Simulation summary

Task: estimate the RPBE result for Al self-diffusion along the Σ19 (331)[1-10] symmetric tilt grain boundary in fcc Al (remark: the same calculation in r2SCAN missed its lab check; may depend on the cell's width).
Answer: activation energy for diffusion along [11-6] (including any defect formation energy) 0.87 eV and activation energy in the easiest direction minus the bulk value -0.61 eV

Task: estimate the DFT-PBEsol result for Cu self-diffusion along the Σ11 (113)[1-10] symmetric tilt grain boundary in fcc Cu (remark: the same calculation in r2SCAN missed its lab check).
Answer: activation energy for diffusion along [1-10] (including any defect formation energy) 1.37 eV, activation energy for diffusion along [33-2] (including any defect formation energy) 1.84 eV and activation energy in the easiest direction minus the bulk value -0.70 eV

Task: estimate the RPBE result for Ag diffusion in bulk fcc Au (remark: the same calculation in r2SCAN missed its lab check).
Answer: sum of migration energy and any defect formation energy 0.79 eV

Task: estimate the RPBE result for Cu diffusion in bulk hcp Ru (remark: the same calculation in r2SCAN missed its lab check).
Answer: sum of migration energy and any defect formation energy 4.43 eV

Q: What does DFT-PBEsol give for H diffusion along the Rh(111)/Ti-terminated TiN(111) coincidence interface (16:13 supercell match, relative rotation 13.9°, with the strain (-0.4% and -0.4%) applied to TiN) (remark: the same calculation in r2SCAN missed its lab check; an idealized interface)?
A: The activation energy for diffusion along [-101] (including any defect formation energy) is 0.60 eV, the activation energy for diffusion along [1-21] (including any defect formation energy) is 0.60 eV, the activation energy in the easiest direction minus the bulk value is 0.12 eV and the effective boundary activation energy with segregation, Qgb + E_seg, minus the bulk activation energy (lowest-Q direction) is -0.20 eV.

Q: What does DFT-r2SCAN give for W self-diffusion along the Σ11 (113)[1-10] symmetric tilt grain boundary in bcc W (remark: this method missed its lab check)?
A: The activation energy for diffusion along [1-10] (including any defect formation energy) is 2.64 eV, the activation energy for diffusion along [33-2] (including any defect formation energy) is 3.13 eV and the activation energy in the easiest direction minus the bulk value is -2.85 eV.

Task: estimate the DFT-PBEsol result for Mo self-diffusion along the Σ13 (431)[-111] symmetric tilt grain boundary in bcc Mo (remark: the same calculation in r2SCAN missed its lab check).
Answer: activation energy for diffusion along [-111] (including any defect formation energy) 2.63 eV, activation energy for diffusion along [2-57] (including any defect formation energy) 2.63 eV and activation energy in the easiest direction minus the bulk value -1.59 eV

Q: What does RPBE give for Mo self-diffusion along the coincidence interface of Mo(110) with Ta-terminated WC-type TaN(0001) (matched at 15:14 surface cells, rotated by 0.4°, TaN strained by 1.4% and -0.7%) (remark: the same calculation in r2SCAN missed its lab check; an idealized interface)?
A: The activation energy for diffusion along [-111] (including any defect formation energy) is 3.88 eV and the activation energy for diffusion along [1-12] (including any defect formation energy) is 3.61 eV.

Task: estimate the DFT-r2SCAN result for C diffusion along the Σ5 (210)[001] symmetric tilt grain boundary in bcc Nb (remark: this method missed its lab check).
Answer: activation energy for diffusion along [001] (including any defect formation energy) 1.44 eV, activation energy for diffusion along [1-20] (including any defect formation energy) 2.04 eV, activation energy in the easiest direction minus the bulk value 0.05 eV and effective boundary activation energy with segregation, Qgb + E_seg, minus the bulk activation energy (lowest-Q direction) -0.68 eV

Q: What does RPBE give for H diffusion along the Σ7 (321)[-111] symmetric tilt grain boundary in fcc Rh (remark: the same calculation in r2SCAN missed its lab check)?
A: The activation energy for diffusion along [-111] (including any defect formation energy) is 0.13 eV, the activation energy for diffusion along [1-45] (including any defect formation energy) is 0.23 eV, the activation energy in the easiest direction minus the bulk value is -0.25 eV and the effective boundary activation energy with segregation, Qgb + E_seg, minus the bulk activation energy (lowest-Q direction) is -0.46 eV.

Task: estimate the DFT-PBEsol result for C diffusion along the coincidence interface of Rh(111) with Si-terminated 3C-SiC(111) (4:3 supercell match, relative rotation 30°, with the strain (0.7% and 0.7%) applied to SiC) (remark: the same calculation in r2SCAN missed its lab check; an idealized interface).
Answer: activation energy for diffusion along [-101] (including any defect formation energy) 1.59 eV, activation energy for diffusion along [1-21] (including any defect formation energy) 1.59 eV, activation energy in the easiest direction minus the bulk value -0.23 eV and effective boundary activation energy with segregation, Qgb + E_seg, minus the bulk activation energy (lowest-Q direction) -0.58 eV

Task: estimate the DFT-r2SCAN result for Ru self-diffusion along the coincidence interface of Ru(0001) with Si-terminated 3C-SiC(111) (4:3 supercell match, relative rotation 30°, with the strain (1.4% and 1.4%) applied to SiC) (remark: this method missed its lab check; an idealized interface).
Answer: activation energy for diffusion along [2-1-10] (including any defect formation energy) 3.58 eV, activation energy for diffusion along [01-10] (including any defect formation energy) 3.58 eV and activation energy in the easiest direction minus the bulk value -1.69 eV

Q: What does DFT-PBEsol give for Cu self-diffusion along the coincidence interface of Cu(111) with O-terminated α-quartz SiO2(0001) (4:1 supercell match, relative rotation 0°, with the strain (2.8% and 2.8%) applied to SiO2) (remark: the same calculation in r2SCAN missed its lab check; an idealized interface; may depend on the cell's width)?
A: The activation energy for diffusion along [-101] (including any defect formation energy) is 0.99 eV, the activation energy for diffusion along [1-21] (including any defect formation energy) is 0.99 eV and the activation energy in the easiest direction minus the bulk value is -1.08 eV.

Q: What does DFT-PBEsol give for Ir self-diffusion in bulk fcc Ir (remark: the same calculation in r2SCAN missed its lab check)?
A: The sum of migration energy and any defect formation energy is 4.71 eV.

Task: estimate the DFT-PBEsol result for Mo self-diffusion along the coincidence interface of Mo(110) with Ti-terminated TiN(111) (14:13 supercell match, relative rotation 0.8°, with the strain (0.2% and -2.7%) applied to TiN) (remark: the same calculation in r2SCAN missed its lab check; an idealized interface).
Answer: activation energy for diffusion along [-111] (including any defect formation energy) 3.78 eV, activation energy for diffusion along [1-12] (including any defect formation energy) 3.78 eV and activation energy in the easiest direction minus the bulk value -0.44 eV

Q: What does DFT-PBEsol give for Ru self-diffusion along the coincidence interface of Ru(0001) with N-terminated wurtzite AlN(000-1) (4:3 supercell match, relative rotation 30°, with the strain (0.5% and 0.5%) applied to AlN) (remark: the same calculation in r2SCAN missed its lab check; an idealized interface)?
A: The activation energy for diffusion along [2-1-10] (including any defect formation energy) is 3.17 eV, the activation energy for diffusion along [01-10] (including any defect formation energy) is 3.17 eV and the activation energy in the easiest direction minus the bulk value is -2.40 eV.

Task: estimate the DFT-r2SCAN result for Ag self-diffusion along the Σ5 (210)[001] symmetric tilt grain boundary in fcc Ag (remark: this method missed its lab check; may depend on the cell's width).
Answer: activation energy for diffusion along [1-20] (including any defect formation energy) 0.60 eV and activation energy in the easiest direction minus the bulk value -0.91 eV

Q: What does DFT-PBEsol give for Rh self-diffusion along the coincidence interface of Rh(111) with Al-terminated α-Al2O3(0001) (3:1 supercell match, relative rotation 30°, with the strain (-2.2% and -2.2%) applied to Al2O3) (remark: the same calculation in r2SCAN missed its lab check; an idealized interface; the cell's two interfaces act on each other across the thin layer)?
A: The activation energy for diffusion along [-101] (including any defect formation energy) is 2.78 eV, the activation energy for diffusion along [1-21] (including any defect formation energy) is 2.78 eV and the activation energy in the easiest direction minus the bulk value is -1.29 eV.

Q: What does DFT-PBEsol give for H diffusion along the coincidence interface of Ru(0001) with Ti-terminated TiN(111) (matched at 16:13 surface cells, rotated by 13.9°, TiN strained by 0.3% and 0.3%) (remark: the same calculation in r2SCAN missed its lab check; an idealized interface)?
A: The activation energy for diffusion along [2-1-10] (including any defect formation energy) is 0.69 eV, the activation energy for diffusion along [01-10] (including any defect formation energy) is 0.69 eV, the activation energy in the easiest direction minus the bulk value is 0.11 eV and the effective boundary activation energy with segregation, Qgb + E_seg, minus the bulk activation energy (lowest-Q direction) is -0.39 eV.

Task: estimate the DFT-PBEsol result for Ru self-diffusion along the coincidence interface of Ru(0001) with Ta-terminated WC-type TaN(0001) (16:13 supercell match, relative rotation 13.9°, with the strain (2.2% and 2.2%) applied to TaN) (remark: the same calculation in r2SCAN missed its lab check; an idealized interface).
Answer: activation energy for diffusion along [2-1-10] (including any defect formation energy) 4.03 eV, activation energy for diffusion along [01-10] (including any defect formation energy) 4.03 eV and activation energy in the easiest direction minus the bulk value -1.54 eV

Task: estimate the DFT-r2SCAN result for Ir self-diffusion along the coincidence interface of Ir(111) with N-terminated WC-type TaN(0001) (16:13 supercell match, relative rotation 13.9°, with the strain (2.7% and 2.7%) applied to TaN) (remark: this method missed its lab check; an idealized interface).
Answer: activation energy for diffusion along [-101] (including any defect formation energy) 2.13 eV, activation energy for diffusion along [1-21] (including any defect formation energy) 2.13 eV and activation energy in the easiest direction minus the bulk value -2.19 eV